Calculated properties

PBEsol ΔSCF on r2SCAN+rVV10 geometries run on HfO2(001) (monoclinic, aminated, 3.8 bridging NH2 + 3.8 bridging OH per nm²), surface Hf atom (bonded to 6 O, and to F of the adsorbate; 1.6 Å below the adsorbate-free surface's top heavy atom) beside reacted NF3 (split into F2N (on N) and F (on Hf)), coverage 0.95 per nm² (remark: its lab check passed, but had no case like this; the surface is metastable, as it has a lower form; other products may be lower; less sure for a transition metal in a compound) finished: Hf 4f7/2 binding energy shift relative to the substrate peak = 0.21 eV